Simulation summary

r2SCAN+U+rVV10 predicts that CdNiO₃ (space group #148) has a magnetic moment of 0.00 Bohr magnetons per atom.
GW (G₀W₀@r2SCAN) predicts that CsLiBe2I4Br2 (space group P1) has a calculated VBM–CBM gap of 6.39 eV.
r²SCAN predicts that Li₃Pd₄Be₁₆Al (space group #215) has a calculated density of 4.46 g/cm³, an E_compound − E_competing phases of -12 meV atom⁻¹, an atomisation energy per atom of 3.90 eV/atom and a total density of states (TDOS) at E_F of 0.17 per eV per atom.
r2SCAN, for the best-conducting or the mean polarisation gives Sm8Bi3O9 (space group I-4m2) an energy ħω_pl of the lowest plasma resonance (highest-conductivity or mean polarisation) of 2.08 eV.
r²SCAN gives LaMgAlS₄ (space group #74) a ΔE_f of -1.67 eV/atom.
r²SCAN predicts that MnSc₂N₂ (space group #139) has a calculated density of 4.66 g/cm³, an atomisation energy per atom of 5.80 eV/atom and a total density of states (TDOS) at E_F of 0.258 per eV per atom.
r²SCAN predicts that FeCo₃AlSi (space group #156) has a volume of 11.0 A^3/atom.
HSE06 predicts that Be₃Si₄CN₆ (space group #146) has a calculated minimum direct band gap of 4.77 eV.
r2SCAN+rVV10 gives HgCdAsBr (space group #10) a heavier-carrier mean m* of 0.45 mₑ.
linear response in r2SCAN gives SrCa₃Al₄Si₄ (space group #187) an electron-phonon coupling strength of 0.93.
r²SCAN predicts that RbCu₂TaTe₄ (space group #28) has a calculated density of 5.37 g/cm³, an E_compound − E_competing phases of 16 meV atom⁻¹ and an atomisation energy per atom of 3.74 eV/atom.
r2SCAN+rVV10 gives ScSbTe₃ (space group #160) a calculated density of 5.86 g/cm³, an E_compound − E_competing phases of 15 meV atom⁻¹ and an atomisation energy per atom of 3.67 eV/atom.